hexagonal AlCdMg14 (P-6m2) | r2SCAN | elongation of the equilibrium morphology: 1 | degree of flatness of the equilibrium particle shape: 1.13 | Wulff area ratio A_{hkl}/A_total for the dominant form: 45 % | average surface energy of the equilibrium crystal shape: 0.67 J/m² | 5 nm particle formation energy: 0.111 eV/atom | Wulff shape sphericity Ψ: 0.93
TcCo2Ga8 (Cmmm) | r2SCAN (remark: with most of the surface rearranged) | elongation of the equilibrium morphology: 1.06 | degree of flatness of the equilibrium particle shape: 1.039 | Wulff area ratio A_{hkl}/A_total for the dominant form: 18 % | average surface energy of the equilibrium crystal shape: 1.27 J/m² | 5 nm particle formation energy: 0.008 eV/atom | Wulff shape sphericity Ψ: 0.95
orthorhombic As3RbSn3 (Pnma) | r2SCAN+rVV10 | elongation of the equilibrium morphology: 1.11 | degree of flatness of the equilibrium particle shape: 1.66 | Wulff area ratio A_{hkl}/A_total for the dominant form: 29 % | average surface energy of the equilibrium crystal shape: 0.51 J/m² | 5 nm particle formation energy: -0.201 eV/atom | Wulff shape sphericity Ψ: 0.89
trigonal OZr6 (P-31m) | r2SCAN | elongation of the equilibrium morphology: 1 | degree of flatness of the equilibrium particle shape: 1.021 | Wulff area ratio A_{hkl}/A_total for the dominant form: 30 % | average surface energy of the equilibrium crystal shape: 1.79 J/m² | 5 nm particle formation energy: -0.572 eV/atom | Wulff shape sphericity Ψ: 0.96
tetragonal CuFSrTe (P4/nmm) | r2SCAN+rVV10 | elongation of the equilibrium morphology: 1 | degree of flatness of the equilibrium particle shape: 1.21 | Wulff area ratio A_{hkl}/A_total for the dominant form: 86 % | average surface energy of the equilibrium crystal shape: 0.51 J/m² | 5 nm particle formation energy: -2.050 eV/atom | Wulff shape sphericity Ψ: 0.88
Sc2TiN3 (P-3m1) | r2SCAN | elongation of the equilibrium morphology: 1.01 | degree of flatness of the equilibrium particle shape: 1 | Wulff area ratio A_{hkl}/A_total for the dominant form: 100 % | average surface energy of the equilibrium crystal shape: 1.39 J/m² | 5 nm particle formation energy: -1.966 eV/atom | Wulff shape sphericity Ψ: 0.81
monoclinic Ag3F6Pd (P21/c) | r2SCAN (remark: with most of the surface rearranged) | elongation of the equilibrium morphology: 1.029 | degree of flatness of the equilibrium particle shape: 1.03 | average surface energy of the equilibrium crystal shape: 0.43 J/m² | 5 nm particle formation energy: -1.273 eV/atom | Wulff shape sphericity Ψ: 0.95
monoclinic Hf3ScSi4 (Pm) | r2SCAN | elongation of the equilibrium morphology: 1.08 | degree of flatness of the equilibrium particle shape: 1.08 | Wulff area ratio A_{hkl}/A_total for the dominant form: 34 % | average surface energy of the equilibrium crystal shape: 1.70 J/m² | 5 nm particle formation energy: -0.610 eV/atom | Wulff shape sphericity Ψ: 0.92
Pr2Au5Zn5 (Pmmm) | r2SCAN+rVV10 | elongation of the equilibrium morphology: 1.09 | degree of flatness of the equilibrium particle shape: 1 | Wulff area ratio A_{hkl}/A_total for the dominant form: 22 % | average surface energy of the equilibrium crystal shape: 1.35 J/m² | 5 nm particle formation energy: -0.338 eV/atom | Wulff shape sphericity Ψ: 0.97
monoclinic NiC6ON2H4Cl2 (P2/c) | r2SCAN+rVV10 | elongation of the equilibrium morphology: 1.26 | degree of flatness of the equilibrium particle shape: 1.32 | Wulff area ratio A_{hkl}/A_total for the dominant form: 28 % | average surface energy of the equilibrium crystal shape: 0.25 J/m² | 5 nm particle formation energy: -0.119 eV/atom | Wulff shape sphericity Ψ: 0.91
orthorhombic Co7Ni5 (Pmm2) | r2SCAN | elongation of the equilibrium morphology: 1.004 | degree of flatness of the equilibrium particle shape: 1 | average surface energy of the equilibrium crystal shape: 2.34 J/m² | 5 nm particle formation energy: 0.214 eV/atom | Wulff shape sphericity Ψ: 0.93
tetragonal Ag3Hg2In3Te8 (P-4) | r2SCAN+rVV10 | elongation of the equilibrium morphology: 1 | degree of flatness of the equilibrium particle shape: 1.44 | Wulff area ratio A_{hkl}/A_total for the dominant form: 37 % | average surface energy of the equilibrium crystal shape: 0.325 J/m² | 5 nm particle formation energy: -0.188 eV/atom | Wulff shape sphericity Ψ: 0.87